Simulation summary

CaAu₂AgZn₂ (space group P3̄m1)
functional: HSE
mean density of states in a window of roughly ±0.2 eV centred on EF: 0.303 states/eV per atom

AuZnGe (space group F4̄3m)
functional: r²SCAN+SOC
mean density of states in a window of roughly ±0.2 eV centred on EF: 0.278 states/eV per atom
Fermi velocity averaged over the Fermi surface: 10.67 10⁵ m/s

La₃GaC (space group Pm3̄m)
functional: WC
mean density of states in a window of roughly ±0.2 eV centred on EF: 0.778 states/eV per atom

HfAu (space group Pmma)
functional: HSE
mean density of states in a window of roughly ±0.2 eV centred on EF: 0.836 states/eV per atom
Fermi velocity averaged over the Fermi surface: 3.913 10⁵ m/s

NbTi3C2Si2 (space group Pmm2)
functional: HISS
mean density of states in a window of roughly ±0.2 eV centred on EF: 0.320 states/eV per atom

Pt₅InAl₄ (space group P4/mmm)
functional: r²SCAN+SOC
mean density of states in a window of roughly ±0.2 eV centred on EF: 0.280 states/eV per atom

AgCuAl₄ (space group P3m1)
functional: MS-B86bl
remark: doubtful
mean density of states in a window of roughly ±0.2 eV centred on EF: 0.331 states/eV per atom

Sr₂AlO₄ (space group I4/mmm)
functional: GGA-PBEsol
remark: doubtful: the average over energy may be far from the value at the Fermi level itself, and can even change the other way
mean density of states in a window of roughly ±0.2 eV centred on EF: 1.043 states/eV per atom